| formula | symmetry | system | method | result |
|---|---|---|---|---|
| Co-Pd-Pt-Ni compound CoPdPtNi2 | Pm, no. 6 | 1/1 SL | DFT-PBEsol | mean distance from Pt to its 12 nearest neighbours 2.618 Å; mean distance from Pd to its 12 nearest neighbours 2.623 Å |
| Fe-Pt-Ni compound FePtNi2 | P2/m, no. 10 | - | DFT-PBE | mean distance from Pt to its 12 nearest neighbours 2.610 Å |
| Fe-Cu-Pt-Ni compound Fe2CuPtNi4 | P2/m, no. 10 | 1/1 SL | DFT-PBE | mean distance from Pt to its 12 nearest neighbours 2.595 Å; mean distance from Cu to its 12 nearest neighbours 2.550 Å |